DFT results

bare TiN(100), (benzene)(1,3-cyclohexadiene)ruthenium adsorbed on a full inhibitor layer of acetic acid (bound by AcOH → C2H3O2* + ½ H2; 5.6 per nm²), 1.78 nm² cell | rev-vdW-DF2//r2SCAN+rVV10 (remark: not checked against measurements) | molecular ΔE_ads (negative for binding): -0.44 eV
pristine Ru(0001), dicarbonyl(cyclopentadienyl)(ethyl)ruthenium adsorbed, 1.01 nm² cell | RPBE//r2SCAN+rVV10 (remark: not checked against measurements) | molecular ΔE_ads (negative for binding): -0.23 eV
amorphous Si3N4 with 4.3 NH2 and 4.3 NH per nm², Mo(CO)6 adsorbed on a full inhibitor layer of acetylacetone (enol) (bound by Hacac + NH2* → C5H7O2* + NH3; 3.4 per nm²), 1.16 nm² cell | r2SCAN+rVV10 (remark: not checked against measurements; one patch of a glass that a learned potential made; the slab has a lower form) | molecular ΔE_ads (negative for binding): -0.51 eV
bare amorphous Al2O3 surface, MoCl5 adsorbed on a full inhibitor layer of (dimethylamino)trimethylsilane (bound by SiMe3(NMe2) → SiC4H12N* + CH3*; 0.9 per nm²), 1.11 nm² cell | optB88-vdW//r2SCAN+rVV10 (remark: not checked against measurements; includes a rearrangement of the surface; one patch of a glass that a learned potential made) | molecular ΔE_ads (negative for binding): -1.61 eV
pristine Cu(111), bis(ethylcyclopentadienyl)ruthenium adsorbed on a full inhibitor layer of 2,2,6,6-tetramethyl-3,5-heptanedione (enol) (bound by Hthd → C11H19O2* + ½ H2; 1.3 per nm²), less one molecule per cell,, 1.48 nm² cell | optB88-vdW//r2SCAN+rVV10 (remark: not checked against measurements; the inhibitors move aside, over an unknown barrier) | molecular ΔE_ads (negative for binding): -1.32 eV
pristine W(110), tetrakis(ethylmethylamido)hafnium adsorbed on a full inhibitor layer of (dimethylamino)trimethylsilane (bound by SiMe3(NMe2) → SiC5H14N* + ½ H2; 2.0 per nm²), less one molecule per cell,, 1.48 nm² cell | optB88-vdW//r2SCAN+rVV10 (remark: not checked against measurements) | molecular ΔE_ads (negative for binding): -1.88 eV
amorphous SiO2 with 4.1 OH per nm², Mo(CO)6 adsorbed on a full inhibitor layer of (dimethylamino)trimethylsilane (bound by SiMe3(NMe2) + H* → SiC3H9* + C2H7N; 2.8 per nm²), less one molecule per cell,, 1.45 nm² cell | ωB97M-V//r2SCAN+rVV10 (remark: not checked against measurements; one patch of a glass that a learned potential made; the slab has a lower form) | molecular ΔE_ads (negative for binding): -0.66 eV
amorphous HfO2 with 6.7 OH per nm², methoxo(methyl)bis(methylcyclopentadienyl)hafnium adsorbed on a full inhibitor layer of acetic acid (bound by AcOH + OH* → C2H3O2* + H2O; 6.7 per nm²), less one molecule per cell,, 1.19 nm² cell | optB88-vdW//r2SCAN+rVV10 (remark: not checked against measurements; one patch of a glass that a learned potential made) | molecular ΔE_ads (negative for binding): -1.04 eV